Computed values

RbAuCl2 (R-3m) / r2SCAN+rVV10 / ab-plane effective electron mass 1.0 m₀ / electron mass parallel to the c-axis 0.48 m₀
Ba3Sn2P4 (P21/c) / r2SCAN+rVV10 / electron mass 10° off the [10−1] direction 0.43 m₀ / electron mass 11° off the [101] direction 0.70 m₀ / conduction-band effective mass along b 2.4 m₀
ZnFe(CO3)2 (P-1) / r2SCAN+U / electron effective mass at 13° from the normal to the ac plane 3.4 m₀ / electron mass 11° off the [10−1] direction 6.2 m₀ / electron mass 19° off the [1−11] direction 8.9 m₀
GaZr2(PO4)3 (R-3c) / r²SCAN / ab-plane effective electron mass 4.9 m₀ / electron mass parallel to the c-axis 4.0 m₀
CaAcBiTe (R3m) / r2SCAN+rVV10 / ab-plane effective electron mass 0.30 m₀ / electron mass parallel to the c-axis 0.28 m₀
C16H20FeN14S2 (P-1) / r2SCAN+rVV10 / electron effective mass at 20° from c* 13 m₀ / electron effective mass at 12° from the normal to the ac plane 24 m₀
K2MnInCl6 (P-1) / r2SCAN+U+rVV10 / me* at 12° from b 0.72 m₀ / me* (13° from a*) 1.0 m₀ / conduction-band effective mass normal to the (001) plane 10 m₀
LiBi2TaS6 (R3) / r²SCAN / ab-plane effective electron mass 1.6 m₀ / electron mass parallel to the c-axis 0.61 m₀
CaMn3(P2O7)2 (P21/c) / r2SCAN+U / me* (10° from a*) 0.49 m₀ / electron effective mass in a direction tilted 10 degrees from the c axis 0.52 m₀ / conduction-band effective mass along b 0.54 m₀
Li3Sc3TiS8 (R-3m) / r²SCAN / ab-plane effective electron mass 1.0 m₀ / electron mass parallel to the c-axis 2.6 m₀
SrMnO2I (Cmcm) / r2SCAN+U / electron mass parallel to the c-axis 0.89 m₀ / electron effective mass me* along the a direction 30 m₀
Cd2RuF8 (C2/m) / r²SCAN / conduction-band effective mass along b 31 m₀
C3H4CdIN3S (P21/c) / r2SCAN+rVV10 / electron mass 8° off the a-axis 1.9 m₀ / electron effective mass at 8° from c* 4.7 m₀ / conduction-band effective mass along b 20 m₀
ordered Hf0.5Zr0.5GeO4 (I-4m2) / r²SCAN / ab-plane effective electron mass 0.66 m₀ / electron mass parallel to the c-axis 0.44 m₀
C36H30I2P2Pd (P-1) / r2SCAN+rVV10 / effective mass of electrons in the [1−10] direction 1.4 m₀ / electron effective mass at 7° from c* 18 m₀
Ba4CaCu2Fe4F28 (C2) / r2SCAN+U / conduction-band effective mass along b 24 m₀